Calculated properties

compound, space group, case, method, remark, result
In diffusion along the (11-22)[1-100] symmetric tilt grain boundary in hcp Ru, -, -, PBEsol, the same calculation in r2SCAN missed its lab check, "total activation energy for diffusion along [1-100] 4.35 eV; total activation energy for diffusion along [11-2-3] 3.86 eV; minimum activation energy over directions, referenced to bulk diffusion -1.18 eV; effective boundary activation energy with segregation, Qgb + E_seg, minus the bulk activation energy (lowest-Q direction) -1.80 eV"
reaction Ni(acac)2* → Ni(CH3C(O)CHC(CH2)O)(acac)* + H* on Ni/Si-terminated NiSi(111) precovered with 2.6 N(CH3)2 per nm², -, "1.54 nm² cell, acac: acetylacetonate", harmonic transition-state theory on rev-vdW-DF2, "this method missed its lab check on clean surfaces' barriers; a lower path, on which other bonds change too, may exist; only an estimate, as no saddle converged; may be too fast, as any rise to the separated fragments isn't counted", "log10 of the reactive uptake coefficient at 300 °C, excluding site blocking by the layer -11.4"
theta-aluminum(III) oxide, -, "complex of nitrogen at the oxygen position and a hydrogen interstitial, charge +1, spin 1/2, on the O site with 3 Al at a mean 1.79 Å, about C1 symmetry, nucleus: Al with 5 O at 1.87 to 2.03 Å and 1 N at 1.91 Å, 1.91 Å from the atom with the most spin", PBEsol on HSE06 geometries, this charge is never the stable one, aluminum-27 nuclear quadrupole coupling eQV_zz/h -6.74 MHz; Voronoi atomic spin population ρ -0.001 electrons
monoclinic hafnium(IV) oxide, P21/c, "complex of tungsten at the hafnium position and zirconium at the hafnium position, charge 0, spin 1, about C1 symmetry, nucleus: Zr with 7 O at 2.04 to 2.27 Å, part of the defect, 3.91 Å from the atom with the most spin", HSE06, -, Voronoi atomic spin population ρ 0.013 electrons; l = 0 projected spin population in the atom's PAW sphere 0.001 electrons; d-orbital spin population in the atom's PAW sphere 0.010 electrons
"fluorinated wurtzite ZnO(10-10), with 11.9 F per nm²", -, "etch step HF(g) → F (on 3 Zn) + H (on 1 O), with the surface's O-Zn parted (HF splitting its H-F bond, starting over Zn and O), 1.34 nm² cell", rev-vdW-DF2//r2SCAN+rVV10, "not checked against measurements; a higher saddle may lie on the way; a lower path may exist; the saddle covers only a later part of the step; the saddle covers only part of the step; the surface is metastable, as it has a lower form", Ea (reverse) 0.08 eV
reaction Al(N(CH3)2)(acac)* → Al(acac)* + N(CH3)2* on Al/Cu-terminated η2-CuAl(001) (axes b < c < a), -, acac: acetylacetonate, harmonic transition-state theory on optB88-vdW//rev-vdW-DF2, the same calculation in rev-vdW-DF2 missed its lab check on barriers; the saddle has no imaginary mode on a rigid slab, "decadic logarithm of the forward rate coefficient in s⁻¹ at 200 °C 2.8; decadic logarithm of the forward rate coefficient in s⁻¹ at 300 °C 4.7; decadic logarithm of the forward rate coefficient in s⁻¹ at 400 °C 6.0; 300 °C reverse rate constant per site at unit coverages, log10(k/s⁻¹) 7.9"
In-Zn-O in the amorphous phase (In:Zn at. ratio 1:3), -, "O atom (bonded to 2 In and 2 Zn; to 3 In and 1 Zn without the defect; 3.83 Å from the defect) at an O vacancy holding one H (charge -1; as H on metal; the missing O was bonded to 2 In and 1 Zn; nearest metals Zn at 1.9 Å, In at 2.1 Å, In at 2.2 Å, Zn at 2.6 Å and Zn at 2.9 Å)", r2SCAN, "not checked against measurements; a learned potential made the glass; it may ionize in a larger cell; metals trap two of the electrons, and in HSE06 such forms are almost never as stable as charge +1; without the cell's charged background, about 0.2 eV higher per unit of positive charge; with the core hole its sign may differ", "ΔEB(O 1s, initial state) with respect to the pristine-film O average -0.55 eV; defect-induced initial-state shift in the O 1s binding energy of the same atom -0.30 eV"
clean AlN(10-10) surface, -, "ordered monolayer of the carboxylic acid C13H26O2 (R-COOH → RCOO* + H*, R = dodecyl, H* on a surface anion), 3.24 × 10¹⁴ molecules/cm², 1 per cell", rev-vdW-DF2, this kind of calculation missed its lab check, "monolayer thickness (top atom of the uncoated surface to top atom of the molecules, excluding H) 11.5 Å"